a-HfO2 with 6.7 F/nm², reaction [C6H6N]H* + Ru(EtCp)2 → [C6H6N]Ru(EtCp)* + EtCpH (Ru(EtCp)2 = bis(ethylcyclopentadienyl)ruthenium) at a full inhibitor layer of aniline (bound by aniline → aniline*; 3.3 per nm²), less one molecule per cell,, 1.19 nm² periodic slab, gas held at 10 Pa by transition-state theory on ωB97M-V//r2SCAN+rVV10 (remark: not checked against measurements; one patch of a glass that a learned potential made; other bonds change too; the slab has a lower form; with estimated vibrations) -> Arrhenius activation energy of desorption of the gaseous product (250 °C) 0.85 eV, log10 of the rate constant of desorption of the gaseous product in s⁻¹ (250 °C) 10.1
amorphous SiO2 with 4.1 OH per 100 Å² of surface, reaction [C7H5O2]* + Ru(tmm)(CO)3 → [C7H5O2]Ru(tmm)(CO)2* + CO (Ru(tmm)(CO)3 = tricarbonyl(trimethylenemethane)ruthenium) at a full inhibitor layer of benzoic acid (bound by PhCOOH + OH* → C7H5O2* + H2O; 3.4 per nm²), less one molecule per cell,, 1.45 nm² periodic slab, gas held at 10 Pa by transition-state theory on HSE06-D3(BJ)//r2SCAN+rVV10 (remark: not checked against measurements; one patch of a glass that a learned potential made; the slab has a lower form; with estimated vibrations) -> Arrhenius activation energy of desorption of the gaseous product (250 °C) 0.12 eV, log10 of the rate constant of desorption of the gaseous product in s⁻¹ (250 °C) 11.8